[r2SCAN] orthorhombic Ru-Zn-Al compound Ru6ZnAl5 [Immm]: cell volume per atom = 13.3 Å³/atom
[r2SCAN+rVV10] Rb2Tl2Te2Se [C2/m]: ε2^inter(3 eV) = 4.8, ε2^inter(5 eV) = 7.5
[r2SCAN] rhombohedral Ba-Ni-Ir-Cu compound BaNiIrCu [R3m]: CIELAB lightness L* = 77, redness (a*) = 0.00, color parameter b* = -2, CIELAB chroma = 2
[r2SCAN+U] Ba2FePtO6 [Fm-3m]: cell volume per atom = 13.1 Å³/atom
[r2SCAN] tetragonal ruthenium zinc silicide Ru4ZnSi3 [P4/mmm]: NN Ru–Si separation = 2.50 Å, NN Ru–Zn separation = 2.56 Å
[r2SCAN+rVV10 shifted to the HSE06 gap] monoclinic silver protactinium chloride AgPaCl6 [C2/m]: direct-transition absorption onset at α = 1 × 10⁴ cm⁻¹ = 3.26 eV, calculated absorption onset relative to the band gap = 0.29 eV, direct-transition absorption onset at α = 10 × 10⁴ cm⁻¹ = 3.32 eV, α at 589 nm (direct transitions only) = 0.00 per μm, ideal solar cell efficiency for a 0.5 μm thick absorber with direct absorption only = 2.5 %
[r2SCAN] tetragonal Zr-Rh-Cu compound Zr4RhCu [P4/mmm]: reflectivity (450 nm) = 58 %, reflectivity (550 nm) = 61 %, reflectivity (633 nm) = 58 %, reflectivity (650 nm) = 58 %
[r2SCAN] cubic Sc-Ni-Pd-In compound ScNiPdIn [F-43m]: optical dielectric constant (real part, 633 nm) = -3.0, ε2 at 633 nm = 11
[r2SCAN+rVV10] C20H30N2O6P2 [P-1]: effective mass of electrons at an angle of 13° to the normal of the (100) plane = 26 m_e
[r2SCAN] orthorhombic Ca-Pd-Sn compound Ca3Pd4Sn4 [Immm]: hyperbolic window width = 0.00 eV, mean imaginary dielectric constant ε₂ due to interband transitions at wavelengths of 800 to 2500 nm = 32
[r2SCAN+rVV10] trigonal lanthanum nitride La2N [P-3m1]: unscreened plasma energy of the conduction electrons = 2.45 eV, lowest bulk plasmon energy = 11.23 eV, LSPR quality factor −ε′/ε″ (λ = 633 nm) = 0.47, solar absorptivity of the opaque material = 50 %, luminous transmittance T_lum for a 10 nm thin film = 55 %, mean imaginary dielectric constant ε₂ due to interband transitions at wavelengths of 800 to 2500 nm = 30
[r2SCAN] Ni4SnAs3 [Imm2]: ε2^inter(0.5 eV) = 93, ε2^inter(0.75 eV) = 46, ε2^inter(1 eV) = 34, ε2^inter(1.25 eV) = 28, ε2^inter(1.5 eV) = 25, ε2^inter(2 eV) = 15
[r2SCAN] orthorhombic yttrium rhenium boride Y3ReB7 [Cmcm]: ΔEf = -0.67 eV per atom
[r2SCAN+rVV10] trigonal indium zirconium telluride InZrTe2 [P-3m1]: calculated Eg (with SOC) = 0.00 eV
[r2SCAN] monoclinic Bi3Sc6As2Te [C2/m]: mean imaginary dielectric constant ε₂ due to interband transitions at wavelengths of 800 to 2500 nm = 11
[r2SCAN] monoclinic manganese telluride Mn2Te3 [P2_1/m] (remark: metallic, and in good metals electrons carry most of the heat): B/G = 2.43, speed of sound (longitudinal) = 3.04 km/s, shear-wave speed cs = 1.57 km/s, mean sound velocity vm = 1.76 km/s, ΘD = 175 K, lower limit of lattice thermal conductivity = 0.38 W/(m·K)
[r2SCAN] Ca2RhPd3Sb4 [P-4m2]: unscreened plasma energy of the conduction electrons = 4.01 eV, lowest of the three principal unscreened plasma energies = 2.30 eV, lowest bulk plasmon energy = 13.65 eV, LSPR quality factor −ε′/ε″ (λ = 633 nm) = 0.70, solar absorptivity of the opaque material = 40 %, luminous transmittance T_lum for a 10 nm thin film = 50 %
[r2SCAN+rVV10] triclinic C24H24CoN6O4 [P-1]: number of electrons in occupied 2p states per N atom = 3.0, DOS-weighted average of E − E_VBM over occupied N 2p states = -5.50 eV, number of electrons in occupied 1s states per H atom = 0.6, DOS-weighted average of E − E_VBM over occupied H 1s states = -6.53 eV, number of electrons in occupied 3d states per Co atom = 7.2, DOS-weighted average of E − E_VBM over occupied Co 3d states = -1.88 eV
[r2SCAN] tetragonal W-Ni-Al compound WNi9Al2 [P4/mmm]: number of electrons in occupied 5d states per W atom = 5.0, normalized first moment of the occupied W 5d projected density of states about EF = -4.22 eV, number of electrons in occupied 3d states per Ni atom = 8.9, normalized first moment of the occupied Ni 3d projected density of states about EF = -2.27 eV, number of electrons in occupied 3p states per Al atom = 2.4, normalized first moment of the occupied Al 3p projected density of states about EF = -4.40 eV
[r2SCAN+rVV10] CsSrHgI5 [C2/c]: principal EFG component Vzz at the Cs site = 5.33 ×10²¹ V/m², asymmetry parameter of the electric field gradient at Cs = 0.13, size of the Cs NMR quadrupolar coupling CQ = 0.442 MHz, highest-frequency Cs NQR line = 0.095 MHz, principal EFG component Vzz at the Sr site = -4.98 ×10²¹ V/m², asymmetry parameter of the electric field gradient at Sr = 0.18
[r2SCAN] tetragonal tantalum ruthenium boride Ta2RuB2 [P4/mnc]: size of the Ru NMR quadrupolar coupling CQ = 52.5 MHz, highest-frequency Ru NQR line = 15.7 MHz, principal EFG component Vzz at the B site = -0.37 ×10²¹ V/m², asymmetry parameter of the electric field gradient at B = 0.14, size of the B NMR quadrupolar coupling CQ = 0.360 MHz, highest-frequency B NQR line = 0.181 MHz
[r2SCAN+rVV10] monoclinic sodium bismuth indium selenide Na2BiInSe4 [P2/m]: effective electron mass in the b direction = 0.21 m_e, effective electron mass in the a direction = 0.24 m_e, conduction-band effective mass normal to the (001) plane = 0.28 m_e
[r2SCAN+U+rVV10] tetragonal (NH4)2MnCl4·2H2O [I-42m]: NN H–O separation = 0.97 Å, NN N–H separation = 1.03 Å, NN Mn–O separation = 2.16 Å, NN H–Cl separation = 2.26 Å
[r2SCAN] orthorhombic Y-Ni-Pb compound YNiPb [Pnma]: worst-axis resistivity scaling figure of merit ρ0 × λ = 27.0 ×10⁻¹⁶ Ω m²
[r2SCAN+rVV10] monoclinic C13H7F6N5 [C2/c]: ΔE_hull = 291 meV atom⁻¹, cohesive energy = 5.11 eV per atom, calculated density = 1.83 g/cm^3
[r2SCAN] tetragonal actinium gold silicide AcAu3Si [I4mm]: optical dielectric constant (real part, 633 nm) = -18, ε2 at 633 nm = 15
[r2SCAN] hexagonal Co-Sn compound CoSn8 [P-62m]: density of states at the Fermi energy = 0.53 per eV per atom
[r2SCAN+U] tetragonal strontium chromium tungsten oxide Sr2CrWO6 [I4/mmm]: mean Bader charge on strontium atoms = 1.64 e, mean Bader charge on chromium atoms = 1.91 e, mean Bader charge on tungsten atoms = 2.82 e, mean Bader charge on oxygen atoms = -1.33 e
[r2SCAN+rVV10] monoclinic yttrium tin sulfide Y2SnS4 [C2/m]: average Bader volume of Y = 14.7 Å3, average Bader volume of Sn = 23.0 Å3, average Bader volume of S = 32.5 Å3
[r2SCAN+rVV10] monoclinic C2H5CuO4P [P2_1/c]: elastic modulus c11 = 36.7 GPa, elastic modulus c12 = 7.8 GPa, elastic modulus c13 = 6.0 GPa, elastic modulus c22 = 72.6 GPa, elastic modulus c23 = 20.4 GPa, elastic modulus c33 = 48.8 GPa
[r2SCAN+rVV10] cubic francium bismuth copper chloride Fr2BiCuCl6 [Fm-3m]: number of electrons in occupied 6s states per Bi atom = 2.0, DOS-weighted average of E − E_VBM over occupied Bi 6s states = -10.79 eV, number of electrons in occupied 6p states per Bi atom = 1.9, number of electrons in occupied 3d states per Cu atom = 9.8, DOS-weighted average of E − E_VBM over occupied Cu 3d states = -0.99 eV, number of electrons in occupied 3p states per Cl atom = 5.6
[r2SCAN] tetragonal Mn-Co-Al compound MnCo2Al3 [P4/mmm]: size of the Co NMR quadrupolar coupling CQ = 8.86 MHz, highest-frequency Co NQR line = 1.90 MHz